r2SCAN+rVV10 run on 4H-SiC(0001), with one H on each top Si atom, after adsorbing 2.0 HF per nm², 0.98 nm² surface cell (remark: a rebuilt layer, which a real surface needn't reach; from a provisional projection; on the hexagonally stacked one of this polytype's two terraces) finished: pre-modification mean ICOHP of the back bonds to C that survive, at surface Si that becomes bonded to 1 added F = -7.02 eV, post-modification mean ICOHP of surviving back bonds to C at surface Si bonded to 1 added F = -7.53 eV
r2SCAN+rVV10 run on initially bare diamond(100), with symmetric dimers (2×1), after adsorbing 7.9 F per nm², 1.01 nm² cell (remark: from a provisional projection; r2SCAN+rVV10's magnetism here may be an artefact) finished: avg. ICOHP (C–C back bonds, intact), before modification, surface C binding 1 added F = -12.84 eV, mean ICOHP of remaining carbon–carbon back bonds after the modification at surface C attached to 1 added F = -10.30 eV